Simulation summary

crystal & case & method & remark & activation barrier from the separately adsorbed reactants [eV] \\
\hline
reaction Rh(C2H4)2(Cp)* + O* → Rh(C2H4)2* + cyclo[CH(O)CHCHCHCH]* on Rh(100) & - & rev-vdW-DF2 & this method missed its lab check; an adsorbate's ring lies on the surface, and has nearly left its metal; the saddle is only one stage's, and another may be higher; DFT didn't follow the whole path & 1.30 \\
reaction IrCp(CO)2* + O* → Ir(CO)2* + cyclo[CH(O)CHCHCHCH]* on Ir(111) precovered with 5.0 O per nm² & periodic surface cell of 1.61 square nanometres & r2SCAN+rVV10//rev-vdW-DF2 & the same calculation in rev-vdW-DF2 missed its lab check on clean surfaces' barriers; an adsorbate's ring lies on the surface, and has nearly left its metal; the barrier may be too low, as DFT didn't follow the whole path; DFT didn't follow the whole path & 1.51 \\
reaction RuCp2* + H* → Ru(Cp)* + CpH* on Ru(10-15) precovered with 11.8 H per nm² & periodic surface cell of 1.69 square nanometres & optB88-vdW//rev-vdW-DF2 & the same calculation in rev-vdW-DF2 missed its lab check on clean surfaces' barriers; an adsorbate's ring lies on the surface, and has nearly left its metal; the barrier may be far too high, as the path may not begin at the reactant's lowest pose; the barrier may be too low, as DFT didn't follow the whole path; DFT didn't follow the whole path & 1.58 \\
the reaction HfCl* + H* → Hf* + HCl* on Hf/N-terminated HfN(100) & - & r2SCAN+rVV10//rev-vdW-DF2 & the same calculation in rev-vdW-DF2 missed its lab check; freeing the products takes more than this barrier; a lower minimum lies just before the saddle; only an estimate, as no saddle converged; a reactant or product has no intact minimum & 3.69 \\